crystal; space group; method; m_h* (harmonic average over directions) [m₀]
AgVO3; R-3; DFT-LDA; 1.865